[DFT (r2SCAN)] a-InZnO (In:Zn = 1:3), O atom (bonded to 1 In and 3 Zn; 3.58 Å from the defect) at interstitial H (charge -1; as a hydroxyl; nearest metals Zn at 2.4 Å, Zn at 2.9 Å, In at 2.9 Å, Zn at 2.9 Å and In at 3.0 Å) (remark: not checked against measurements; a learned potential made the glass; it may ionize in a larger cell; metals trap two of the electrons, and in HSE06 such forms are almost never as stable as charge +1; includes a lasting rearrangement of the glass; without the cell's charged background, about 0.2 eV higher per unit of positive charge; with the core hole its sign may differ): O 1s XPS binding energy shift (initial-state approximation) referenced to the mean of all O sites in the defect-free film = -0.27 eV, initial-state O 1s core-level shift (CLS) from the same atom's binding energy in the pristine structure = 0.01 eV
[DFT (r2SCAN)] a-InGaZnO (In:Ga:Zn = 2:1:3), O atom (bonded to 3 In and 1 Zn; 3.76 Å from the defect) (the lower in shift of 2 such) at interstitial H (charge -1; as a hydroxyl; nearest metals Zn at 2.3 Å, Zn at 2.4 Å, Ga at 2.7 Å, Zn at 2.9 Å and Ga at 3.0 Å) (remark: not checked against measurements; a learned potential made the glass; it may ionize in a larger cell; metals trap two of the electrons, and in HSE06 such forms are almost never as stable as charge +1; without the cell's charged background, about 0.2 eV higher per unit of positive charge; with the core hole its sign may differ): O 1s XPS binding energy shift (initial-state approximation) referenced to the mean of all O sites in the defect-free film = -0.36 eV, initial-state O 1s core-level shift (CLS) from the same atom's binding energy in the pristine structure = 0.13 eV
[DFT (r2SCAN)] a-InZnO (In:Zn = 5:1), O atom (bonded to 2 In and 2 Zn; to 3 In and 1 Zn without the defect; 2.73 Å from the defect) at interstitial H (charge -1; as H on metal; nearest metals In at 1.9 Å, In at 1.9 Å, In at 2.3 Å, In at 3.0 Å and Zn at 3.6 Å) (remark: not checked against measurements; a learned potential made the glass; usually not the lowest form at this charge; without the cell's charged background, about 0.2 eV higher per unit of positive charge; with the core hole its sign may differ): O 1s XPS binding energy shift (initial-state approximation) referenced to the mean of all O sites in the defect-free film = -0.45 eV, initial-state O 1s core-level shift (CLS) from the same atom's binding energy in the pristine structure = -0.27 eV
[DFT (r2SCAN)] amorphous In-Ga oxide (In:Ga = 2:1), O atom (bonded to 1 In and 2 Ga; 3.21 Å from the defect) at interstitial H (charge -1; as a hydroxyl; nearest metals In at 2.6 Å, In at 2.6 Å, In at 2.8 Å, In at 2.9 Å and In at 3.3 Å) (remark: not checked against measurements; a learned potential made the glass; metals trap two of the electrons, and in HSE06 such forms are almost never as stable as charge +1; without the cell's charged background, about 0.2 eV higher per unit of positive charge; with the core hole its sign may differ): O 1s XPS binding energy shift (initial-state approximation) referenced to the mean of all O sites in the defect-free film = -0.49 eV, initial-state O 1s core-level shift (CLS) from the same atom's binding energy in the pristine structure = -0.22 eV
[DFT (r2SCAN)] a-GaZnO (Ga:Zn = 5:1), O atom (bonded to 3 Ga; 3.64 Å from the defect) at an O vacancy (charge 0; the missing O was bonded to 3 Ga; nearest metals Ga at 1.6 Å, Ga at 1.7 Å, Ga at 2.3 Å, Ga at 3.2 Å and Ga at 3.3 Å) (remark: not checked against measurements; a learned potential made the glass; includes a lasting rearrangement of the glass; with the core hole its sign may differ): O 1s XPS binding energy shift (initial-state approximation) referenced to the mean of all O sites in the defect-free film = 0.53 eV, initial-state O 1s core-level shift (CLS) from the same atom's binding energy in the pristine structure = -0.06 eV
[DFT (r2SCAN)] amorphous In-Ga oxide (In:Ga = 1:5), O atom (bonded to 2 In and 2 Ga; 3.39 Å from the defect) at interstitial H (charge -1; as a hydroxyl; nearest metals Ga at 2.5 Å, Ga at 2.5 Å, Ga at 2.6 Å, Ga at 2.6 Å and Ga at 2.9 Å) (remark: not checked against measurements; a learned potential made the glass; metals trap two of the electrons, and in HSE06 such forms are almost never as stable as charge +1; includes a lasting rearrangement of the glass; without the cell's charged background, about 0.2 eV higher per unit of positive charge; with the core hole its sign may differ): O 1s XPS binding energy shift (initial-state approximation) referenced to the mean of all O sites in the defect-free film = 0.54 eV, initial-state O 1s core-level shift (CLS) from the same atom's binding energy in the pristine structure = -0.10 eV
[DFT (r2SCAN)] a-InGaZnO (In:Ga:Zn = 5:1:6), O vacancy (charge 0) (remark: not checked against measurements; a learned potential made the glass; with the core hole its sign may differ; some sites may ionize in a larger cell; some sites include a lasting rearrangement of the glass): ΔBE(O 1s) (initial state, with defect minus without for the same atoms, mean over O at r ≤ 4 Å from the defect, 26-site average) = 0.01 eV, initial-state O 1s core-level shift (CLS) in binding energy, averaged over O within a 4 Å radius of the defect versus the same atoms in the pristine host, lowest among 26 defect sites = -0.35 eV, initial-state O 1s ⟨E_B(with defect) − E_B(without defect)⟩ over the same O atoms within 4 Å of the defect (maximum of 26 sites) = 0.30 eV, O 1s initial-state core-level shift, 1σ across 26 sites, per-site mean over O within 4 Å of the defect, relative to the same atoms without the defect = 0.12 eV
[DFT (r2SCAN)] amorphous In-Ga-Zn oxide (In:Ga:Zn = 1:1:2), O atom (bonded to 1 In, 1 Ga and 1 Zn; 3.62 Å from the defect) at an O vacancy holding one H (charge -1; as H on metal; the missing O was bonded to 1 In, 1 Ga and 2 Zn; nearest metals In at 1.7 Å, Zn at 2.1 Å, Zn at 2.2 Å, Ga at 2.6 Å and Ga at 3.5 Å) (remark: not checked against measurements; a learned potential made the glass; metals trap two of the electrons, and in HSE06 such forms are almost never as stable as charge +1; without the cell's charged background, about 0.2 eV higher per unit of positive charge; with the core hole its sign may differ): O 1s XPS binding energy shift (initial-state approximation) referenced to the mean of all O sites in the defect-free film = -0.25 eV, initial-state O 1s core-level shift (CLS) from the same atom's binding energy in the pristine structure = -0.61 eV
[DFT (r2SCAN)] a-InGaZnO (In:Ga:Zn = 1:4:1), O atom (bonded to 3 Ga; 3.68 Å from the defect) at an O vacancy (charge +2; the missing O was bonded to 3 Ga; nearest metals Ga at 1.7 Å, Ga at 2.3 Å, Ga at 2.3 Å, Ga at 3.4 Å and Ga at 3.6 Å) (remark: not checked against measurements; a learned potential made the glass; without the cell's charged background, about 0.2 eV higher per unit of positive charge; with the core hole its sign may differ): O 1s XPS binding energy shift (initial-state approximation) referenced to the mean of all O sites in the defect-free film = -0.07 eV, initial-state O 1s core-level shift (CLS) from the same atom's binding energy in the pristine structure = -0.26 eV
[DFT (r2SCAN)] a-InZnO (In:Zn = 1:5), O atom (bonded to 2 In and 2 Zn; to 2 In and 1 Zn without the defect; 2.39 Å from the defect) at interstitial H (charge -1; as H on metal; nearest metals Zn at 1.7 Å, In at 1.9 Å, In at 2.8 Å, Zn at 2.8 Å and Zn at 2.9 Å) (remark: not checked against measurements; a learned potential made the glass; usually not the lowest form at this charge; without the cell's charged background, about 0.2 eV higher per unit of positive charge; with the core hole its sign may differ): O 1s XPS binding energy shift (initial-state approximation) referenced to the mean of all O sites in the defect-free film = -0.65 eV, initial-state O 1s core-level shift (CLS) from the same atom's binding energy in the pristine structure = -0.25 eV
[DFT (r2SCAN)] a-InGaO (In:Ga = 1:1), O atom (of a hydroxyl; neighbours Ga at 1.92 Å (which has 4 O), In at 2.17 Å (5 O); H at 0.974 Å; 0.97 Å from the defect) at interstitial H (charge -1; as a hydroxyl; nearest metals Ga at 2.4 Å, In at 2.7 Å, In at 2.8 Å, Ga at 3.0 Å and Ga at 3.1 Å) (remark: not checked against measurements; a learned potential made the glass; it may ionize in a larger cell; metals trap two of the electrons, and in HSE06 such forms are almost never as stable as charge +1; without the cell's charged background, about 0.2 eV higher per unit of positive charge; with the core hole its sign may differ): O 1s XPS binding energy shift (initial-state approximation) referenced to the mean of all O sites in the defect-free film = 1.13 eV, initial-state O 1s core-level shift (CLS) from the same atom's binding energy in the pristine structure = 1.47 eV
[DFT (r2SCAN)] amorphous Ga2O3, O atom (bonded to 3 Ga; 2.93 Å from the defect) at an O vacancy (charge 0; the missing O was bonded to 3 Ga; nearest metals Ga at 1.4 Å, Ga at 1.6 Å, Ga at 2.3 Å, Ga at 3.1 Å and Ga at 3.6 Å) (remark: not checked against measurements; a learned potential made the glass; with the core hole its sign may differ): O 1s XPS binding energy shift (initial-state approximation) referenced to the mean of all O sites in the defect-free film = -0.09 eV, initial-state O 1s core-level shift (CLS) from the same atom's binding energy in the pristine structure = 0.15 eV
[DFT (r2SCAN)] a-GaZnO (Ga:Zn = 1:5), O atom (bonded to 1 Ga and 3 Zn; 3.64 Å from the defect) at interstitial H (charge +1; as a hydroxyl; nearest metals Zn at 2.4 Å, Ga at 2.5 Å, Zn at 2.6 Å, Ga at 2.6 Å and Zn at 2.8 Å) (remark: not checked against measurements; a learned potential made the glass; without the cell's charged background, about 0.2 eV higher per unit of positive charge; with the core hole its sign may differ): O 1s XPS binding energy shift (initial-state approximation) referenced to the mean of all O sites in the defect-free film = 0.47 eV, initial-state O 1s core-level shift (CLS) from the same atom's binding energy in the pristine structure = 0.24 eV
[DFT (r2SCAN)] a-GaZnO (Ga:Zn = 1:1), O atom (bonded to 2 Ga and 2 Zn; 3.00 Å from the defect) at an O vacancy with one H 2.2 Å away (charge -1; as H on metal; the missing O was bonded to 1 Ga and 3 Zn; the metals nearest to the vacant site are Ga at 1.5 Å, Zn at 1.7 Å, Zn at 1.8 Å, Zn at 2.0 Å and Ga at 3.3 Å) (remark: not checked against measurements; a learned potential made the glass; metals trap two of the electrons; without the cell's charged background, about 0.2 eV higher per unit of positive charge; with the core hole its sign may differ): O 1s XPS binding energy shift (initial-state approximation) referenced to the mean of all O sites in the defect-free film = 0.26 eV, initial-state O 1s core-level shift (CLS) from the same atom's binding energy in the pristine structure = 0.11 eV
[DFT (r2SCAN)] a-GaZnO (Ga:Zn = 2:1), O atom (neighbours Ga at 1.88 Å (which has 4 O), Ga at 1.90 Å (4 O), Ga at 1.92 Å (5 O)), defect-free, melt-quenched sample 6 (remark: not checked against measurements; a learned potential made the glass): O 1s XPS binding energy shift (initial-state approximation) referenced to the mean of all O sites in the defect-free film = 0.54 eV
[DFT (r2SCAN)] amorphous Ga-Zn oxide (Ga:Zn = 1:2), O atom (bonded to 1 Ga and 3 Zn; 3.42 Å from the defect) at an O vacancy (charge 0; the missing O was bonded to 1 Ga and 2 Zn; nearest metals Ga at 1.5 Å, Zn at 1.5 Å, Zn at 2.1 Å, Ga at 3.2 Å and Zn at 3.4 Å) (remark: not checked against measurements; a learned potential made the glass; with the core hole its sign may differ): O 1s XPS binding energy shift (initial-state approximation) referenced to the mean of all O sites in the defect-free film = 0.15 eV, initial-state O 1s core-level shift (CLS) from the same atom's binding energy in the pristine structure = 0.15 eV
[DFT (r2SCAN)] InGaZnO₄ (amorphous, quench rate = 270 K/ps), O atom (bonded to 3 In and 1 Zn; to 4 In and 1 Zn without the defect; 3.64 Å from the defect) at interstitial H (charge -1; as a hydroxyl; nearest metals Zn at 2.3 Å, Zn at 2.4 Å, In at 3.0 Å, Ga at 3.0 Å and In at 3.0 Å) (remark: not checked against measurements; a learned potential made the glass; metals trap two of the electrons, and in HSE06 such forms are almost never as stable as charge +1; without the cell's charged background, about 0.2 eV higher per unit of positive charge; with the core hole its sign may differ): O 1s XPS binding energy shift (initial-state approximation) referenced to the mean of all O sites in the defect-free film = -0.17 eV, initial-state O 1s core-level shift (CLS) from the same atom's binding energy in the pristine structure = -0.37 eV
[DFT (r2SCAN)] amorphous In-Ga-Zn oxide (In:Ga:Zn = 3:1:2), O atom (bonded to 1 In, 1 Ga and 2 Zn; 3.31 Å from the defect) at an O vacancy holding two H (charge +2; as one H on metal and a hydroxyl; the missing O was bonded to 1 In and 2 Zn; nearest metals Zn at 1.9 Å, Zn at 2.0 Å, In at 2.1 Å, In at 3.3 Å and Ga at 3.4 Å) (remark: not checked against measurements; a learned potential made the glass; without the cell's charged background, about 0.2 eV higher per unit of positive charge; with the core hole its sign may differ): O 1s XPS binding energy shift (initial-state approximation) referenced to the mean of all O sites in the defect-free film = 0.58 eV, initial-state O 1s core-level shift (CLS) from the same atom's binding energy in the pristine structure = 0.14 eV
[DFT (r2SCAN)] amorphous In-Ga-Zn oxide (In:Ga:Zn = 5:1:3), O atom (bonded to 2 In and 2 Zn; 3.73 Å from the defect) at interstitial H (charge -1; as a hydroxyl; nearest metals Zn at 2.5 Å, Zn at 2.8 Å, In at 2.8 Å, In at 2.8 Å and Zn at 2.8 Å) (remark: not checked against measurements; a learned potential made the glass; it may ionize in a larger cell; metals trap two of the electrons, and in HSE06 such forms are almost never as stable as charge +1; includes a lasting rearrangement of the glass; without the cell's charged background, about 0.2 eV higher per unit of positive charge; with the core hole its sign may differ): O 1s XPS binding energy shift (initial-state approximation) referenced to the mean of all O sites in the defect-free film = 0.04 eV, initial-state O 1s core-level shift (CLS) from the same atom's binding energy in the pristine structure = 0.29 eV
[DFT (r2SCAN)] a-InGaZnO (In:Ga:Zn = 1:2:1), O atom (bonded to 2 Ga and 1 Zn; 2.73 Å from the defect) at an O vacancy with one H 2.3 Å away (charge -1; as H on metal; the missing O was bonded to 1 In, 2 Ga and 1 Zn; the metals nearest to the vacant site are Ga at 1.6 Å, In at 1.7 Å, Ga at 2.5 Å, Zn at 2.6 Å and In at 3.7 Å) (remark: not checked against measurements; a learned potential made the glass; metals trap two of the electrons, and in HSE06 such forms are almost never as stable as charge +1; without the cell's charged background, about 0.2 eV higher per unit of positive charge; with the core hole its sign may differ): O 1s XPS binding energy shift (initial-state approximation) referenced to the mean of all O sites in the defect-free film = -0.21 eV, initial-state O 1s core-level shift (CLS) from the same atom's binding energy in the pristine structure = -0.04 eV
[DFT (r2SCAN)] a-InGaZnO (In:Ga:Zn = 3:1:1), O atom (of a hydroxyl; neighbours In at 2.17 Å (which has 6 O), In at 2.23 Å (5 O); H at 0.986 Å; 0.99 Å from the defect) at interstitial H (charge -1; as a hydroxyl; nearest metals In at 2.7 Å, In at 2.7 Å, In at 2.7 Å, In at 2.8 Å and Ga at 3.1 Å) (remark: not checked against measurements; a learned potential made the glass; metals trap two of the electrons, and in HSE06 such forms are almost never as stable as charge +1; includes a lasting rearrangement of the glass; without the cell's charged background, about 0.2 eV higher per unit of positive charge; with the core hole its sign may differ): O 1s XPS binding energy shift (initial-state approximation) referenced to the mean of all O sites in the defect-free film = 0.24 eV, initial-state O 1s core-level shift (CLS) from the same atom's binding energy in the pristine structure = 0.99 eV
[DFT (r2SCAN)] a-InGaZnO (In:Ga:Zn = 4:1:1), O atom (bonded to 4 In; 2.83 Å from the defect) at an O vacancy (charge 0; the missing O was bonded to 3 In and 1 Zn; nearest metals In at 1.9 Å, In at 2.2 Å, Zn at 2.5 Å, In at 2.6 Å and Ga at 3.2 Å) (remark: not checked against measurements; a learned potential made the glass; with the core hole its sign may differ): O 1s XPS binding energy shift (initial-state approximation) referenced to the mean of all O sites in the defect-free film = -0.08 eV, initial-state O 1s core-level shift (CLS) from the same atom's binding energy in the pristine structure = 0.10 eV
[DFT (r2SCAN)] a-InZnO (In:Zn = 1:2), O atom (neighbours Zn at 1.96 Å (which has 4 O), Zn at 1.98 Å (4 O), In at 2.14 Å (5 O), In at 2.46 Å (5 O); 3.73 Å from the defect) at an O vacancy (charge +2; the missing O was bonded to 5 Zn; nearest metals Zn at 2.0 Å, Zn at 2.1 Å, Zn at 2.1 Å, Zn at 2.5 Å and Zn at 2.5 Å) (remark: not checked against measurements; a learned potential made the glass; includes a lasting rearrangement of the glass; without the cell's charged background, about 0.2 eV higher per unit of positive charge; with the core hole its sign may differ): O 1s XPS binding energy shift (initial-state approximation) referenced to the mean of all O sites in the defect-free film = 0.01 eV, initial-state O 1s core-level shift (CLS) from the same atom's binding energy in the pristine structure = 0.53 eV
[DFT (r2SCAN)] a-InGaZnO (In:Ga:Zn = 3:2:1), O atom (bonded to 1 In and 2 Ga; 2.59 Å from the defect) at an O vacancy holding one H (charge -1; as H on metal; the missing O was bonded to 1 In, 1 Ga and 1 Zn; nearest metals Zn at 1.9 Å, Ga at 1.9 Å, In at 2.2 Å, Ga at 3.2 Å and In at 3.7 Å) (remark: not checked against measurements; a learned potential made the glass; metals trap two of the electrons, and in HSE06 such forms are almost never as stable as charge +1; without the cell's charged background, about 0.2 eV higher per unit of positive charge; with the core hole its sign may differ): O 1s XPS binding energy shift (initial-state approximation) referenced to the mean of all O sites in the defect-free film = 0.59 eV, initial-state O 1s core-level shift (CLS) from the same atom's binding energy in the pristine structure = 0.39 eV